Calculated properties

Al₄Zr₅ (101̄0) in P6₃/mcm, outermost layer Al, subsurface Zr
functional: r2SCAN
vacuum work function: 4.46 eV

Nb2Ru3Ge2 in R3m, (10-11) surface, ending in half a plane of Ge over Nb, from the bulk band edges
functional: HSE06
IP: 4.06 eV

Ba₃P₃Sn in P2₁/c, C_P, 4e position (0.17, 0.13, 0.43), grown under conditions most conducive to this defect
functional: r2SCAN+rVV10 with HSE06 band edges
ΔHf (EF = E_VBM + Eg/2): 3.24 eV

Ca₂PdZn₂ (001) in Immm, outermost layer Ca, subsurface PdZn₂
functional: r2SCAN
vacuum work function: 2.19 eV

AlSbTeZn in R3m, self-localized electron
functional: r2SCAN+rVV10
remark: no self-trapped carrier was found
EST: 0.00 eV

benitoite-type BaO₉Si₄, Siᵢ, growth conditions most conducive to defect formation
functional: r2SCAN with HSE06 band edges
E_f(q = +4, EF = E_VBM): -5.51 eV
E_f(q = +3, EF = E_VBM): -3.51 eV
E_f(q = +2, EF = E_VBM): -2.06 eV
E_f(q = +1, EF = E_VBM): 0.90 eV
E_f(q = 0, EF = E_VBM): 5.47 eV
E_f(q = -1, EF = E_VBM): 10.46 eV

Ca₂O₄Zr in Pbam, V_O, Wyckoff position 4g (0.23, 0.04, 0), chemical potential limit giving the lowest defect formation energy
functional: r2SCAN with HSE06 band edges
remark: further charges may be stable
ΔHf (EF = E_VBM + Eg/2): -0.56 eV

BiF5 in I4/m
functional: r2SCAN+rVV10
enthalpy of formation: -1.98 eV atom⁻¹

Ti5SeTe3 in I4/m, random alloy
functional: r2SCAN
average Ti–Se bond length: 2.68 Å
average Ti–Te bond length: 2.85 Å

LaO₁₉Ta₇ (0001) in P6̄c2, outermost layer half a plane of O, subsurface O, from the bulk band edges
functional: r2SCAN
E_vac − E_CBM: 5.61 eV

wurtzite-derived Mg₂N₃P, Nd_Mg
functional: r2SCAN with HSE06 band edges
zero-phonon transition energy for hole capture by the q = 0 defect: 4.03 eV
Franck–Condon relaxation energy on hole trapping by the 0 charge state: 0.84 eV
mean phonon energy of the q → q + 1 hole-capture transition with q = 0: 78 meV
lower limit of the Huang-Rhys parameter for hole capture at q = 0: 10.9
classical activation energy for non-radiative capture of a hole by the defect with charge 0: 3.03 eV
Eem (radiative h⁺ capture, initial charge 0): 3.19 eV

AuBaLaSe₂Te in Cmcm, Y_Ba
functional: r2SCAN+rVV10 with HSE06 band edges
trap level Et − Ev (−1/+1): 1.19 eV
trap depth Ec − Et (−1/+1): 0.58 eV

Co₂NiV (101̄1) in R3̄m, outermost layer 2 Co, subsurface VCo
functional: r2SCAN
vacuum work function: 4.68 eV

Hf₂N₂O in P1, Al_Hf, Wyckoff site 1a, (x, y, z) = (0.53, 0.76, 0.72), atomic chemical potentials minimizing the defect formation energy
functional: r2SCAN with HSE06 band edges
remark: further charges may be stable
E_f(q = -1, EF = E_VBM): 3.89 eV

Ag2SnSeS2 in Cmc21, Al on Sn's site
functional: r2SCAN+rVV10 with HSE06 band edges
trap level Et − Ev (−1/0): 0.07 eV
trap depth Ec − Et (−1/0): 0.97 eV

ZnMn3O7 in R-3, (0001) surface, ending in Zn over 7 O, from the bulk band edges
functional: r2SCAN+U
E_vac − E_CBM: 5.46 eV